We ran PBEsol on tetragonal RbLiZnO2 (100) in I-4m2, no. 119 (film thickness 7.0 Å) and found that its calculated bandgap energy is 1.94 eV. When a neutral copper monovacancy in hexagonal La2Cu3Al in P6_3/mmc, no. 194 (supercell size: 36 atoms) is calculated with HSE06, the D(E) averaged from about 0.4 eV below to about 0.4 eV above EF is 0.404 states/eV per atom. When Au substituting for Cu in CaCu2Ga3 in P6/mmm (1 in 12) is calculated with LDA (remark: doubtful: it includes the strain energy of another functional's geometry), the substitution energy is -0.34 eV. When hexagonal MgLaCu (10-10) in P-62m, no. 189 (film thickness 6.6 Å) is calculated with EV93, the work function φ is 2.47 eV. We ran HSE06 on germanium substituting for cobalt in tetragonal Ta2Co in I4/mcm, no. 140 (1 in every 8 substituted) and found that its substitution energy is -1.19 eV. We ran PBEsol on orthorhombic ZrMoGe (001) in Pnma, no. 62 (film thickness 8.3 Å) and found that its surface energy γ is 2.38 J m-2. When orthorhombic Mo12Ir2PtAl in Pmm2, no. 25 is calculated with PBEsol, the D(E) averaged from about 0.4 eV below to about 0.4 eV above EF is 0.879 states/eV per atom. When tetragonal SnHg3S4 in I-42m, no. 121 is calculated with optB88-vdW, the calculated bandgap energy is 0.77 eV. When Sc substituting for Zr in ZrSi2 in Cmcm (25% Sc) is calculated with HSE06 (remark: doubtful: the average over energy may be far from the value at the Fermi level itself, and can even change the other way), the D(E) averaged from about 0.4 eV below to about 0.4 eV above EF is 0.156 states/eV per atom. We ran SCAN on a neutral W vacancy in TiWMoAl in F-43m (32-atom cell) and found that its D(E) averaged from about 0.4 eV below to about 0.4 eV above EF is 0.747 states/eV per atom. We ran LDA on a neutral indium monovacancy (site 1 of 4) in trigonal In2AlP2As in P3m1, no. 156 (48-atom cell, μi = μi(pure element)) (remark: doubtful: it includes the strain energy of another functional's geometry) and found that its formation enthalpy is 3.27 eV. We ran rVV10 on niobium substituting for vanadium in trigonal Hf2TiV2S10 in P-3m1, no. 164 (1 in every 6 substituted) and found that its substitution energy is -0.80 eV. We ran evGW@r2SCAN on cubic Cs2InBiI6 in Fm-3m, no. 225 and found that its calculated bandgap energy is 1.27 eV. When Zr substituting for Ta (site 2 of 2) in Ta3N5 in Cmcm (1 in 18) is calculated with HSE06, the substitution energy is 1.08 eV. We ran vdW-DF on trigonal Rh2Pt7 in P-31m, no. 162 and found that its D(E) averaged from about 0.4 eV below to about 0.4 eV above EF is 1.599 states/eV per atom. We ran MS2 on a neutral H interstitial in SrBPO5 in P3121 (24-atom cell, from the pure elements) (remark: doubtful: it includes the strain energy of another functional's geometry) and found that its formation enthalpy is 2.87 eV.